First-principles data

## KNdPdO3 [C2/m]
DFT-r2SCAN results
remark: without LO-TO splitting
top optical phonon: 647 cm⁻¹

## Cd2OSe [Pnma]
DFT-r2SCAN results
remark: without LO-TO splitting
top optical phonon: 489 cm⁻¹

## CaAg2ZrF8 [I-4]
DFT-r2SCAN results
remark: without LO-TO splitting
top optical phonon: 534 cm⁻¹

## Sb4SiTe7 [P-3m1]
r2SCAN+rVV10 results
remark: has imaginary modes; without LO-TO splitting
top optical phonon: 232 cm⁻¹

## TiNi2Cu [Pmmn]
DFT-r2SCAN results
remark: without LO-TO splitting
top optical phonon: 290 cm⁻¹

## FeSe2 [Pa-3]
DFT-r2SCAN results
remark: without LO-TO splitting
top optical phonon: 309 cm⁻¹

## C3H5KN2O5 [Pnnm]
r2SCAN+rVV10 results
remark: without LO-TO splitting
top optical phonon: 3659 cm⁻¹

## Gd3MoO7 [Pnma]
r2SCAN+U results
remark: has imaginary modes; without LO-TO splitting
top optical phonon: 816 cm⁻¹

## double perovskite Sr2CrTaO6
r2SCAN+U results
remark: has imaginary modes; without LO-TO splitting
top optical phonon: 869 cm⁻¹

## Ba3Co2RuO9 [Cm]
r2SCAN+U results
remark: without LO-TO splitting
top optical phonon: 721 cm⁻¹

## MnCrF4 [P21/c]
r2SCAN+U results
remark: without LO-TO splitting
top optical phonon: 513 cm⁻¹

## NH6PO4 (monoammonium phosphate) [I-42d]
DFT-r2SCAN results
remark: has imaginary modes; without LO-TO splitting
top optical phonon: 3294 cm⁻¹